Simulation summary

Ba$_{2}$CaAs$_{2}$ (Cmc2$_{1}$) by DFT-PBEsol -> average electron effective mass 0.37 m_0
Ti3W3CN5 (P3m1) by DFT-r2SCAN -> E$_{form}$ -0.87 eV atom⁻¹
EuCu$_{2}$Al (R$\bar{3}$m) by DFT-PBEsol -> isotropic aggregate V$_{S}$ 2.226 km/s, θ$_{D}$ from elastic constants 276.3 K
Hg3Zn3Se4Te2 (P3m1), -1.5% uniaxial strain along [0001] by HSEsol -> calculated bandgap 0.48 eV